First-principles data

[GGA-PBEsol] Sn₃In₅Au₃Sb (space group Amm2, No. 38): E_f = -0.1 eV atom⁻¹
[GGA-PBE] PbSiCSn (space group P3m1, No. 156): E_f = 0.6 eV atom⁻¹
[GGA-PBEsol] SnCuPF (space group P4/mmm): E_f = -0.7 eV atom⁻¹
[MACE-MPA-0 (machine-learned potential)] Al₆TaNb (space group Cmmm, No. 65): E_f = -0.4 eV atom⁻¹
[optB86b-vdW] Ru₂Co (space group Fm-3m, No. 225) (remark: doubtful: it includes the strain energy of another functional's geometry): E_f = 0.7 eV atom⁻¹
[GGA-PBEsol] AlScYN₃ (space group P3m1, No. 156): E_f = -1.6 eV atom⁻¹
[WC] TlCdHg₄Sr₂ (space group R-3m, No. 166) (remark: doubtful: it includes the strain energy of another functional's geometry): E_f = -0.4 eV atom⁻¹
[MACE-MPA-0+D3(BJ) (machine-learned potential)] ZrGeO4 (space group P4/nbm): E_f = -2.7 eV atom⁻¹